Computed values

tetragonal Hf2Si (space group I4/mcm, #140); PBEsol; phonon-limited resistivity at 300 K along the best direction: 13.35 μΩ cm; ratio of the highest to the lowest resistivity by direction: 2.52; phonon-limited resistivity at 77 K by Ziman's formula: 3.56 μΩ cm; rise of the phonon-limited resistivity with temperature at 300 K: 0.37 % per K; Drude lifetime of the electrons at 300 K: 16.7 fs; plasma energy in PBEsol: 3.62 eV